compound & case & method & remark & core-level In 3d binding-energy shift (relative to its element's mean in the defect-free film) [eV] \\
\hline
reduced-density amorphous InGaZnO$_4$ (ρ = 5.24 g cm⁻³) & In atom (with a share of the trapped electrons; neighbours O at 2.12, 2.20, 2.30 and 2.44 Å; nearest metal Zn at 2.60 Å; 1.69 Å from the defect) at an O vacancy (charge 0; the missing O was bonded to 1 In, 1 Ga and 1 Zn; nearest metals Zn at 1.7 Å, In at 1.7 Å, Ga at 2.8 Å, In at 3.1 Å and Ga at 3.3 Å) & LAK ΔSCF on r2SCAN geometries & not checked against measurements; a learned potential made the glass & -0.34 \\